r²SCAN+rVV10 run on polar orthorhombic (Pca21) Hf0.5Zr0.5O2 with Ba on 3.12% of the cation sites and compensating vacancies on 1.56% of the O sites, clamped to the polar phase's (001) plane at +3% biaxial strain, in its own lowest orientation, one quasi-random Zr16Hf15BaO63 cell finished: effective coordination number of O = 3.2, mean bond length of O = 2.142 Å